We ran HSE on palmierite-type Ba<sub>3</sub>P<sub>2</sub>O<sub>8</sub> and found that its calculated smallest direct gap is 7.028 eV.

We ran HSE on ZrTiGe2O8 (Immm) (at 10 GPa) and found that its calculated smallest direct gap is 3.277 eV.

When MgAl2O4 spinel (Fd-3m) (-4.5% uniaxial strain along [111]) is calculated with PBEsol+D3(BJ), the calculated smallest direct gap is 5.207 eV.

We ran vdW-DF3-opt2 on Mg3Te2S (Cc) (at 1 GPa) and found that its calculated smallest direct gap is 2.326 eV.

When ZnSnN<sub>2</sub> (R-3m) is calculated with GGA-PBEsol, the calculated smallest direct gap is 0.730 eV.

When In<sub>2</sub>O<sub>3</sub> (Pbcn) (under biaxial strain of -3% in the (010) plane) is calculated with r²SCAN, the calculated smallest direct gap is 1.692 eV. In experiments on unstrained In2O3 (Ia-3), the band gap is 2.6 eV.

We ran revPBE0 on MgScIrGe (F-43m) and found that its calculated smallest direct gap is 1.906 eV.

When BaLa<sub>2</sub>SnO<sub>6</sub> (R3) is calculated with r2SCAN+rVV10, the calculated smallest direct gap is 3.978 eV.

We ran r²SCAN on Cs<sub>4</sub>TlCl<sub>5</sub> (I4) and found that its calculated smallest direct gap is 4.697 eV.

We ran LC-ωPBE on Pb<sub>3</sub>SeTe<sub>2</sub> (Immm) and found that its calculated smallest direct gap is 4.284 eV.

When Hf<sub>2</sub>NbV<sub>5</sub>S<sub>12</sub> (P1) (+3.6% biaxial (001) strain at constant perpendicular cell length) is calculated with r2SCAN+rVV10, the calculated smallest direct gap is 0.682 eV.

When Sr<sub>3</sub>TaN<sub>3</sub> (Cmcm) (at the lattice parameters of Ca<sub>3</sub>TaN<sub>3</sub>) is calculated with HSE, the calculated smallest direct gap is 2.033 eV.

When BiNO<sub>2</sub>F<sub>6</sub> (Cmmm) is calculated with r2SCAN+D3(BJ), the calculated smallest direct gap is 3.743 eV.

When CuBC<sub>4</sub>N<sub>4</sub> (P-43m) (-1.5% [001] uniaxial strain) is calculated with HSEsol, the calculated smallest direct gap is 5.013 eV, the energy relative to the unstrained cell is 0.161 meV/atom and the uniaxial stress, positive in tension is -0.216 GPa.

When InPS3Se (P1) (+3% uniaxial strain along [001], other dimensions held) is calculated with HSE, the calculated smallest direct gap is 3.319 eV.

When Lu<sub>2</sub>Se<sub>3</sub> (R-3c) is calculated with LDA (VWN), the calculated smallest direct gap is 2.070 eV.

We ran r²SCAN on SrSiTeO<sub>6</sub> (P-6c2) (at the lattice parameters of BaSiTeO<sub>6</sub>) and found that its calculated smallest direct gap is 4.093 eV.

When BaSrS2O6 (R-3) is calculated with HSE, the calculated smallest direct gap is 6.226 eV, the hole mass (harmonic mean over directions) is 3.941 m_e, the shear modulus (Hill average) is 15.22 GPa, the Young's modulus (Hill average) is 41.24 GPa, the elastic constant C11 is 78.59 GPa and the elastic constant C12 is 37.34 GPa.

We ran rVV10 on SnSSe (P-3m1) and found that its calculated smallest direct gap is 0.679 eV.

We ran GGA-PBEsol on BaSiF<sub>6</sub> (R-3m) and found that its calculated smallest direct gap is 7.640 eV.

We ran DSH on Ba2SrTi3O9 (P3m1) and found that its calculated smallest direct gap is 4.957 eV.

When Sb<sub>4</sub>Se<sub>4</sub>Br<sub>3</sub>Cl (Cm) is calculated with HISS, the calculated smallest direct gap is 1.544 eV.

When Be<sub>2</sub>Zn<sub>3</sub>S<sub>2</sub>Te<sub>3</sub> (R3m) is calculated with PBE0+SOC, the calculated smallest direct gap is 1.925 eV.

We ran LDA (VWN) on In<sub>2</sub>GaN<sub>3</sub> (P-3m1) (under biaxial strain of +2% in the (0001) plane) (remark: doubtful: the gap is so narrow that the bands may be crossed or inverted) and found that its calculated smallest direct gap is 0.505 eV.

We ran SCAN0 on Y<sub>2</sub>O<sub>2</sub>Te (I4/mmm) (+0.8% [100] uniaxial strain) and found that its calculated smallest direct gap is 3.994 eV.

We ran DD-PBE0 on β-KrF<sub>2</sub> (P = 1 GPa) and found that its calculated smallest direct gap is 7.272 eV.

When As<sub>2</sub>Se<sub>3</sub> (P-3m1) (P = 2 GPa) is calculated with r2SCAN+rVV10, the calculated smallest direct gap is 0.520 eV. Experiment gives As2Se3 (phase not stated) at ambient pressure a smallest direct gap of 2.2 eV (single crystal, optical absorption and photoconduction).

We ran DD-r2SCANH on ScO<sub>2</sub> (C2/m) and found that its calculated smallest direct gap is 6.310 eV.

When CGe2Si5 (I-42m) (+1.5% shear strain between [110] and [001]) is calculated with PBEsol+D3(BJ) (remark: doubtful: the gap is so narrow that the bands may be crossed or inverted), the calculated smallest direct gap is 0.188 eV.

When ScAl<sub>2</sub>N<sub>3</sub> (Imm2) is calculated with vdW-DF3-opt1, the calculated smallest direct gap is 2.493 eV.

We ran DD-RSH-CAM on TlIO<sub>3</sub> (R3m) and found that its calculated smallest direct gap is 5.072 eV.

We ran GLLB-SC on WN2 (Fd-3m) (+3.6% biaxial strain in the (001) plane) and found that its calculated smallest direct gap is 1.391 eV.